With transition-state theory on r²SCAN+rVV10, we obtain for bis(ethylcyclopentadienyl)ruthenium adsorbed on bare TiC(100) slab (A = 1.21 nm² per cell) (remark: not checked against measurements) an activation energy of non-dissociative desorption at 250 °C (Arrhenius) of 0.91 eV, a log10(A_des / s⁻¹) for molecular desorption at 250 °C of 17.8, a log10(k_des/s⁻¹) for molecular desorption at 150 °C of 7.0, a log10(k_des/s⁻¹) for molecular desorption at 250 °C of 9.1, a log10(k_des/s⁻¹) for molecular desorption at 350 °C of 10.5 and a log10(k_des/s⁻¹) for molecular desorption at 450 °C of 11.5.
With transition-state theory on rev-vdW-DF2//r²SCAN+rVV10, we obtain for the reaction CH3O3S* → CH3O2S* + O* at a full inhibitor layer of methanesulfonic acid (bound by MeSO3H → CH3SO3* + ½ H2; 5.7 per nm²) on clean Ru(0001) (A = 1.57 nm² per cell) (remark: r2SCAN+rVV10 missed its lab check on layers' densities and losses; faster ways of decomposing weren't searched; the product can fall back, so it assumes a further step that takes 1 s; the products may lie far above their lowest places; with estimated vibrations) a base-10 logarithm of the per-site net rate in s⁻¹ at 150 °C, assuming no competing reactions of -11.0, a base-10 logarithm of the per-site net rate in s⁻¹ at 250 °C, assuming no competing reactions of -8.6, a base-10 logarithm of the per-site net rate in s⁻¹ at 350 °C, assuming no competing reactions of -7.0 and a base-10 logarithm of the per-site net rate in s⁻¹ at 450 °C, assuming no competing reactions of -5.8.
With transition-state theory on rev-vdW-DF2//r²SCAN+rVV10, we obtain for the reaction O-H* + Ru(EtCp)(dmpd) → O-Ru(EtCp)* + Hdmpd (Ru(EtCp)(dmpd) = (2,4-dimethylpentadienyl)(ethylcyclopentadienyl)ruthenium) on amorphous WO₃ with an OH density of 4.1 nm⁻², as a model of native W oxide (10 Pa gas pressure, 1.46 nm² cell) (remark: this method missed its lab check on sticking probabilities; a lower path may exist; one patch of a glass that a learned potential made; the saddle may be that of another motion) a base-10 logarithm of the per-site net rate in s⁻¹ at 150 °C, assuming no competing reactions of 2.3, a base-10 logarithm of the per-site net rate in s⁻¹ at 250 °C, assuming no competing reactions of 2.8, a base-10 logarithm of the per-site net rate in s⁻¹ at 350 °C, assuming no competing reactions of 2.7 and a base-10 logarithm of the per-site net rate in s⁻¹ at 450 °C, assuming no competing reactions of 2.3.
Calculations on the reaction [C2H3O2]* + MoCp2H2 → H* + [C2H3O2]MoH(C5H5)2 (MoCp2H2 = bis(cyclopentadienyl)dihydridomolybdenum) at a full inhibitor layer of acetic acid (bound by AcOH + NH2* → C2H3O2* + NH3; 4.3 per nm²), less one molecule per cell, on amorphous Si3N4 with 4.3 NH2 and 4.3 NH per nm² (1.16 nm² cell) with r²SCAN+rVV10 (remark: an unconfirmed saddle; one patch of a glass that a learned potential made; the slab has a lower form) yield a Mo–O distance between the reacting atoms in the transition state of 2.71 Å, a H–Si distance between the reacting atoms in the transition state of 1.53 Å, a Mo–H distance between the reacting atoms in the transition state of 2.40 Å and an O–Si distance between the reacting atoms in the transition state of 2.03 Å.